Calculated properties

isolated neutral O–Bi diatomic system, lowest-lying state found, taken as positive with the positive pole at Bi by scalar-relativistic r²SCAN => dipole moment (1.8 Å apart) 3.36 D
hydroxylated m-HfO2(-111) slab with 2.3 singly coordinated and 2.3 bridge-bonded OH groups per nm² of surface, N atom (in C2H7N, which has no bond to the surface; bonded to H and 2 C; donating an H bond to O) of reacted Zr(NMe2)4 (split into C6H18N3Zr (on Hf and O) and C2H7N (with H from the slab, with no bond to the surface)), surface coverage 0.76 nm⁻² by r²SCAN on r²SCAN+rVV10 geometries (remark: other products may be lower) => Bader charge of N (ground state) -1.18 e, Bader charge of N (with the core hole, counting its charge) -1.17 e, adsorbate's gain of Bader electrons with the core hole (which overstates the charge transfer) 0.09
gas-phase DI channel e⁻ + SnBrI3 → 2e⁻ + SnI3⁺ + Br by r²SCAN-D4//ωB97X-D3(BJ) (remark: not checked against measurements) => thermochemical threshold energy at 0 K 10.57 eV
Ga2O3 in the amorphous state, Ga atom (neighbours O at 1.84, 1.85, 1.89 and 1.91 Å; nearest metal Ga at 3.01 Å; 4.41 Å from the defect) at an O vacancy holding one H (charge 0; as H on metal; the missing O was bonded to 3 Ga; nearest metals Ga at 1.8 Å, Ga at 1.8 Å, Ga at 2.5 Å, Ga at 3.1 Å and Ga at 3.4 Å) by HSE06 on r²SCAN geometries (remark: a learned potential made the glass; this form is never the stable one in HSE06) => net s spin on the atom (in its PAW sphere) 0.005 electrons, net p spin on the atom (in its PAW sphere) 0.005 electrons, net d spin on the atom (in its PAW sphere) 0.001 electrons
gas-phase dissociative ionization e⁻ + AlCl2(NMe2) → AlCl(NMe2) + Cl⁺ + 2 e⁻ by ωB97M-V//ωB97X-D3(BJ) (remark: not checked against measurements) => thermochemical threshold energy at 0 K 18.19 eV
Si dangling bond (Ge, O, Si back bonds) near the interface in HfO2/SiO2/Si0.5Ge0.5(001) strained to match Si, 0.4 Å into the Si0.5Ge0.5 from interface 4, lower (001) face of Si0.5Ge0.5 against SiO2 by HSE06 (remark: one site in one model) => net spin moment (charge state +1) 0.00 μB, length of the Si atom's shortest bond, to O (charge state +1) 1.599 Å, intrinsic atomic orbital (IAO) charge of the Si atom (charge state +1) 0.84 e
gas-phase dissociative ionization e⁻ + RhCp(thf) → Rh(thf) + Cp⁺ + 2 e⁻, thf: tetrahydrofuran by B2GP-PLYP-D3(BJ)//ωB97X-D3(BJ) (remark: not checked against measurements; a ground state's spin is unsure) => thermochemical threshold energy at 0 K 11.73 eV
(111) surface of iridium with one adatom, reaction Ir(HCOO)2* + HCOOH(g) → Ir(HCOO)3* + 0.5 H2(g) at the added Ir atom (originally bonded to 3 Ir), periodic surface cell, 1.59 nm² in area by r²SCAN+rVV10 (remark: not checked against measurements; a state may be metastable) => reaction energy of the ligand's uptake -0.92 eV
TiN (Fm-3m), interstitial Cl, most stable site, Cl taken from Cl2 gas by r²SCAN+rVV10 on rescaled r²SCAN geometries (remark: not checked against measurements; the small cell strains the interstitial, raising its energy) => solution energy (without zero-point energy) 8.39 eV, solution energy (with zero-point energy from r2SCAN) 8.44 eV
isolated neutral Ga–Bi diatomic system, bismuth projectile, gallium target at rest, energies in the laboratory system, classical scattering by the repulsive branch of the lowest state identified by scalar-relativistic r²SCAN (remark: not checked against measurements) => nuclear stopping cross section (at 400 eV) 727 eV Å², nuclear stopping cross section (at 1199 eV) 1430 eV Å², nuclear stopping cross section (at 3997 eV) 2730 eV Å², nuclear stopping cross section (at 11992 eV) 4510 eV Å²
gas-phase reaction AlH2(CH2CHCH2) → AlH + CH3CHCH2 by transition-state theory on ωB97M(2)//PBE0-D3(BJ) with Lindemann falloff (remark: the same calculation in ωB97M-V missed its lab check on main-group rates) => log10 of the rate constant in s⁻¹ (300 °C, in 100 Pa of N2) 1.0
the reaction Al(CH3)2Cl2* → Al(CH3)Cl2* + CH3* on Al-terminated θ-CuAl2(001) by harmonic transition-state theory on rev-vdW-DF2 (remark: this method missed its lab check on barriers) => log10 of the forward rate constant in s⁻¹ (200 °C) 5.2, log10 of the forward rate constant in s⁻¹ (300 °C) 6.4, log10 of the forward rate constant in s⁻¹ (400 °C) 7.2, log10 of the backward rate constant in s⁻¹ (300 °C, per site at unit coverages) 4.8